Simulation summary

BeZn₂STe₂ (P6₃mc) was studied in DFT-HSE06, where its calculated band gap equals 1.47 eV. Within TM, Zr3Ti3AgIn (R3) is found to have a calculated band gap of 0.00 eV. Within GW (G0W0@HSE06), LaPbSbO₆ (P312) (P = 5 GPa) is found to have a calculated band gap of 4.54 eV. NiV (Pm3̄m) (keeping the MoV lattice) was studied in PBEsol+DMFT, where its calculated band gap equals 0.00 eV.